DFT results

* tetragonal Ag1 K1 Se1 (P4/nmm), (100) surface, film thickness 8.9 Å: HSEsol calculated band gap 1.5 eV
* orthorhombic Ba3 Cl2 Si1 (Immm): PET-OMAD-S+D3(BJ) (machine-learned potential) softest optical mode frequency at q = 0 (negative if unstable) 60.62 cm⁻¹
* orthorhombic Be1 S2 Zn1 (Pmn21), (010) surface, film thickness 14.5 Å: DFT (PBEsol) valence band maximum below the vacuum level 6.0 eV
* tetragonal Ba1 O6 Ti4 (P4/mmm), neutral V_O defect (6-fold site), cell size N_atoms = 33: PBEsol+DMFT largest long-lived d-shell local moment in the paramagnetic state 0.244 Bohr magnetons, largest equal-time local magnetic moment of any d shell 1.457 Bohr magnetons
* trigonal Pt4 Se10 Ti1 (P-3m1), Bi_Pt defect (site 1 of 2), on 1 of 12 sublattice sites: r2SCAN+D3(BJ) density of states N(E) averaged over approximately EF ± 0.4 eV 0.243 states/eV per atom
* trigonal S5 Se3 Ta1 W3 (P3m1), neutral V_W defect (site 1 of 3), cell size N_atoms = 36: vdW-DF-cx density of states N(E) averaged over approximately EF ± 0.4 eV 0.355 states/eV per atom
* hexagonal Al1 La6 Te2 (P-62m): PET-MAD-S 1.6 (machine-learned potential) elastic stiffness coefficient c44 22.58 GPa, Poisson's ratio from the Hill-averaged bulk and shear moduli 0.360, polycrystalline longitudinal sound velocity 3.079 km s⁻¹, S-wave velocity of the polycrystalline material 1.441 km s⁻¹, elastic Debye temperature θD 151.3 K
* tetragonal Mn1 Se1 (P4/nmm), Bi_Mn defect, on 1 of 16 sublattice sites: rVV10 density of states N(E) averaged over approximately EF ± 0.4 eV 0.189 states/eV per atom, spin polarization near EF -39.74 %, net magnetic moment of the simulation cell (spin only) 4 Bohr magnetons, largest local magnetic moment (spin contribution) 3.739 Bohr magnetons
* Ca2HfPbO6 (P21/c), (010) surface, 5.8 Å film: r2SCAN+rVV10 (remark: doubtful: it includes the strain energy of another functional's geometry) E_surf 1.4 J m-2
* trigonal Hg1 S2 Sn1 (P-3m1), (11-20) surface, film thickness 5.4 Å: DFT (PBEsol) calculated band gap 0.9 eV
* ZrTaNi4Si4 (Cmmm): SG4 density of states N(E) averaged over approximately EF ± 0.4 eV 0.569 states/eV per atom, shear modulus (VRH average) 87.54 GPa, VRH Young's modulus 229.4 GPa, maximum zone-centre phonon frequency ω_max of the modelled cell 541.8 cm⁻¹, enthalpy of mixing ΔH_mix from the I4/mmm end members TaNi2Si2 and ZrNi2Si2 5.304 meV atom⁻¹, Poisson's ratio from the Hill-averaged bulk and shear moduli 0.310
* Rb4KH5 (R-3m): DFT (PBEsol) elastic stiffness coefficient c33 23.61 GPa, elastic stiffness coefficient c44 10.67 GPa, Poisson's ratio from the Hill-averaged bulk and shear moduli 0.205, polycrystalline longitudinal sound velocity 3.151 km s⁻¹, S-wave velocity of the polycrystalline material 1.919 km s⁻¹, elastic Debye temperature θD 215.2 K
* tetragonal Ni1 Y2 Zn7 (P-4m2): HSE06 hybrid DFT density of states N(E) averaged over approximately EF ± 0.4 eV 0.482 states/eV per atom
* tetragonal Co4 Mn1 (I4/m), (100) surface, film thickness 8.2 Å: r2SCAN meta-GGA density of states N(E) averaged over approximately EF ± 0.2 eV 0.710 states/eV per atom, spin polarization near EF -61.57 %, largest local magnetic moment (spin contribution) 3.943 Bohr magnetons
* orthorhombic Co6 Cu1 Ni3 (Amm2), neutral V_Co defect (next to 7 Co, 1 Cu and 4 Ni), 30-site supercell, all Δμ = 0 relative to the elemental phases: r2SCAN+rVV10 (remark: doubtful: it includes the strain energy of another functional's geometry) E_form 1.9 eV
* orthorhombic Ru1 Si2 Ti1 V1 (Pmc21): r2SCAN meta-GGA (remark: doubtful: the cell and its end members may not have kept one structure) enthalpy of mixing ΔH_mix from the P4/mbm end members Ti2RuSi2 and V2RuSi2 11.14 meV atom⁻¹
* orthorhombic Mg1 N1 Zr3 (Pmmm), O_N defect, on 1 of 6 sublattice sites: HSE06 hybrid DFT density of states N(E) averaged over approximately EF ± 0.4 eV 0.403 states/eV per atom
* rhombohedral Co7 Ir1 Si8 (R3), Mn_Co defect (site 3 of 3), on 1 of 14 sublattice sites: DFT (PBEsol) density of states N(E) averaged over approximately EF ± 0.4 eV 0.530 states/eV per atom
* tetragonal Al3 Rh4 Ti1 (P4/mmm), neutral V_Al defect (site 2 of 3), 32-site supercell, all Δμ = 0 relative to the elemental phases: SOGGA (remark: doubtful: it includes the strain energy of another functional's geometry) E_form 2.8 eV
* Mn2AlO6, (10-10) film, about 8 Å thick (on the ordered crystal's own axes), with Zn for the outermost Mn: HSE06 hybrid DFT density of states N(E) averaged over approximately EF ± 0.2 eV 0.154 states/eV per atom, largest local magnetic moment (spin contribution) 2.516 Bohr magnetons
* tetragonal Cl5 Cs2 Mo1 O1 (I4mm), (100) surface, film thickness 7.2 Å: r2SCAN+D3(BJ) valence band maximum below the vacuum level 5.9 eV
* trigonal ordered CdS0.5Te0.5 (P3m1): HSE06 hybrid DFT calculated width of the largest electronic gap close to EF 0.851 eV, calculated HOMO-LUMO energy gap ΔEHL 0.851 eV
* hexagonal Al3 Co1 Nb2 (P63/mmc), (10-10) surface, film thickness 8.9 Å: r2SCAN meta-GGA workfunction 4.0 eV
* tetragonal Ca1 Ga5 Sc4 (P4/mmm), (101) surface, film thickness 9.9 Å: HSE03 calculated band gap 0.0 eV